compound  space group  method  remark  result
Sr2HoTaO6  P21/c  HSE  4f moments left out  net magnetic moment μ 0.00 μB per atom
Cs4GeS4  P42/nmc  GGA-PBE  -  ΔH_f -1.06 eV per atom